DFT results

Q: What does r²SCAN give for LuK3Ge2O7 (P63/mmc)?
A: The splitting of the top two valence bands is 0.00 eV.

Q: What does r²SCAN give for V3Zn (Cmmm)?
A: The interband ε_2 at 0.5 eV is 79, the interband ε_2 at 0.75 eV is 71, the interband ε_2 at 1 eV is 46, the interband ε_2 at 1.25 eV is 30, the interband ε_2 at 1.5 eV is 23 and the interband ε_2 at 2 eV is 22.

Task: estimate the r2SCAN+U result for PtCuSbO6 (C2/c).
Answer: E_form -1.0 eV/atom

Q: What does r²SCAN give for Sn4Zn3IrBa2 (P-4m2)?
A: The volume per atom is 25 Å3/atom.

Q: What does r²SCAN give for MgRuTaO6 (P42nm)?
A: The nearest-neighbour Ru–O distance is 1.93 Å, the nearest-neighbour Ta–O distance is 1.96 Å and the nearest-neighbour Mg–O distance is 2.06 Å.

Task: estimate the r²SCAN result for WNb4Ta5 (P4/mmm).
Answer: interband ε_2 at 3 eV 18 and interband ε_2 at 5 eV 23

Q: What does r2SCAN+rVV10 give for C7H6NNaO3S2 (P212121)?
A: The volume per atom is 11 Å3/atom.

Q: What does r²SCAN give for Ba2Ni9B6 (R-3c)?
A: The abs(C_Q) for B is 0.232 MHz and the highest NQR transition frequency for B is 0.129 MHz.

Task: estimate the r²SCAN result for Y8C3Se4S (R-3m).
Answer: electric field gradient (EFG) V_zz at carbon nuclei -0.18 ×10²¹ V/m², electric field gradient asymmetry η at the carbon nucleus 0.35, electric field gradient (EFG) V_zz at sulfur nuclei -0.15 ×10²¹ V/m², electric field gradient asymmetry η at the sulfur nucleus 0.00, abs(C_Q) for S 0.258 MHz and highest NQR transition frequency for S 0.129 MHz

Task: estimate the r2SCAN+rVV10 result for C4H5N5O4 (Pc).
Answer: electron effective mass along [010] 3.4 m₀, effective electron mass at 17° to the [101] direction 4.0 m₀ and effective electron mass at 13° to the [10−1] direction 18 m₀

Task: estimate the r²SCAN result for ZrAg2SeS2 (C2/m).
Answer: electron effective mass along [010] 0.92 m₀, effective electron mass at 9° to the [101] direction 2.2 m₀ and electron effective mass at 29° from the c axis 8.7 m₀

Task: estimate the r2SCAN+rVV10 result for CuRhSr2 (R3m).
Answer: elastic constant C11 76.0 GPa, elastic constant C12 30.0 GPa, elastic constant C13 9.5 GPa, elastic constant C33 36.8 GPa, elastic constant C44 4.7 GPa and elastic constant C14 2.2 GPa

Q: What does r²SCAN give for GaZn4Mg (F-43m)?
A: The electric field gradient (EFG) V_zz at magnesium nuclei is 0.00 ×10²¹ V/m², the electric field gradient (EFG) V_zz at zinc nuclei is -2.60 ×10²¹ V/m², the electric field gradient asymmetry η at the zinc nucleus is 0.00, the abs(C_Q) for Zn is 7.68 MHz, the highest NQR transition frequency for Zn is 2.30 MHz and the electric field gradient (EFG) V_zz at gallium nuclei is 0.00 ×10²¹ V/m².

Task: estimate the r²SCAN result for RuSbO4 (P21/c).
Answer: Néel temperature T_N 54 K, magnetic transition temperature (MFA) 96 K, θ_CW -106 K, total magnon bandwidth W_mag 58 meV, largest spin-wave velocity 17 km/s and minimum spin-wave velocity 8.8 km/s

Q: What does r²SCAN give for CuPtBaSb2 (P4/nmm)?
A: The reflectance dip wavelength is 610 nm and the reflectance at the dip is 34 %.

Task: estimate the r²SCAN result for Sr2AgAu (Amm2).
Answer: electric field gradient (EFG) V_zz at silver nuclei 5.72 ×10²¹ V/m² and electric field gradient asymmetry η at the silver nucleus 0.81